monoclinic HfO2 (P21/c), interstitial H next to interstitial H, charge 0, atom: O with 3 Hf at 2.03 to 2.17 Å, 1.9 Å from the defect / r2SCAN / Bader charge of O (ground state): -1.30 e / change in the Bader charge of O (from the perfect crystal): -0.01 e
α-quartz silicon dioxide (#154), complex of Sn substituting for Si and S substituting for O (Sn_Si–S_O), charge state 0 / r2SCAN / Bader charge of O (one atom 2.4 Å from the defect's centre): -1.45 e / Bader charge of O (one atom 2.5 Å from the defect's centre): -1.44 e / Bader charge of Si (one atom 2.6 Å from the defect's centre): 3.12 e / Bader charge of O (one atom 2.7 Å from the defect's centre): -1.42 e / Bader charge of O (mean over 2 atoms 3.2 Å from the defect's centre): -1.62 e / Bader charge of Si (one atom 3.3 Å from the defect's centre): 3.22 e
a-Al₂O₃ (7.2 OH/nm²), O atom (in CHO2; bonded to C; accepting an H bond from O) of reacted HCOOH (split into CHO2 (on Al) and H (on O)), surface coverage 0.90 nm⁻² / r2SCAN on r2SCAN+rVV10 geometries (remark: one small patch, and a learned potential made the glass; the surface is metastable, as it has a lower form; other products may be lower) / Bader charge of O (ground state): -1.24 e / Bader charge of O (with the core hole, counting its charge): -0.69 e / adsorbate's gain of Bader electrons with the core hole (which overstates the charge transfer): 0.15